[PBE0-D3(BJ) on r²SCAN+rVV10 geometries] amorphous GeO2, reaction Ge-O + H2O → Ge-OH + H-O of one molecule with one Ge-O bond, at one 1.75 Å bond picked as typical, with the attacked Ge bonded to 4 O, and the leaving O to 2 Ge at an angle of 122° to the bond (remark: barely checked against measurements; a learned potential made the glass; probably about 0.2 eV too low, to judge by coupled cluster on molecules; the attacked bond doesn't fully break): transition-state energy (relative to the free gas and the empty glass) = 0.99 eV